DFT results

hybrid DFT (HSE06) run on Cs2PdH2 (#139) finished: computed E_gap = 2.0 eV
hybrid DFT (HSE06) run on Sr2Ag2PAs (P-6m2), at 1 GPa (remark: without LO-TO splitting) finished: highest optical phonon frequency at Γ = 225 1/cm
DFT (r2SCAN) run on Ta5Rh (P4/mmm) (remark: without LO-TO splitting) finished: highest optical phonon frequency at Γ = 189 1/cm
hybrid DFT (HSE06) run on Ru2CuNi (#25), on the lattice of Ru2PtNi finished: computed E_gap = 0.0 eV
WC run on ordered Sn0.25Si0.75 (#164), at 3 GPa finished: computed E_gap = 0.0 eV
AM05 run on Ga7N3Sb4 (R3) (remark: doubtful: it includes the strain energy of another functional's geometry) finished: formation enthalpy = -0.1 eV per atom
DFT (r2SCAN) run on GeO2 (#33) (remark: doubtful: two programs disagree under PBEsol) finished: mean nearest-neighbor separation = 1.746 Å, cell length b = 7.108 Å, ⟨dNN⟩ (Ge site, 4-fold coordination) = 1.749 Å
PET-MAD-S 1.6 (machine-learned potential) run on Mg2C3 (#12), +3% biaxial strain in the (100) plane, other dimensions held finished: wavenumber of the lowest-lying optical phonon at the Brillouin zone centre (negative if imaginary) = 205.8 1/cm
MACE-MPA-0 (machine-learned potential) run on Mg2ZrO4 (Imma) finished: bulk modulus B0 = 140 GPa
MACE-MPA-0 (machine-learned potential) run on Pd2CuAl3 (#164) finished: elastic stiffness constant C44 = 31.24 GPa, polycrystalline Poisson's ratio ν (Hill average) = 0.387, vL (polycrystal) = 5.136 km s⁻¹, vt (polycrystal) = 2.208 km s⁻¹, Debye temperature from elastic wave velocities = 308.7 K
PET-OMat-S (machine-learned potential) run on HfNiCuIn (#216), -3% biaxial strain in the (001) plane, other dimensions held (remark: without LO-TO splitting) finished: highest optical phonon frequency at Γ = 203 1/cm
SevenNet-0 (machine-learned potential) run on TaW3 (#129) finished: wavenumber of the lowest-lying optical phonon at the Brillouin zone centre (negative if imaginary) = 33.22 1/cm
DFT (r2SCAN) run on VCu2Al (#225) finished: density of electronic states g(E) within roughly 0.2 eV on either side of the Fermi level = 0.781 states/eV per atom, average band velocity magnitude at EF = 2.420 10⁵ m/s, degree of spin polarisation around EF = 62.97 %, largest local spin magnetic moment μ_spin = 1.682 μ_B
DFT (r2SCAN) run on CsAgSnCl6 (#149), +6.75% shear strain between [11-20] and [1-100] finished: wavenumber of the lowest-lying optical phonon at the Brillouin zone centre (negative if imaginary) = 20.81 1/cm, direction-averaged optical dielectric constant = 2.612, mean long-wavelength refractive index = 1.616
DFT (r2SCAN) run on SiPtO4 (#10) (remark: doubtful) finished: average volume per atom = 9 A^3/atom
MACE-MPA-0 (machine-learned potential) run on NbRuAl2 (P4/mmm) finished: average volume per atom = 15 A^3/atom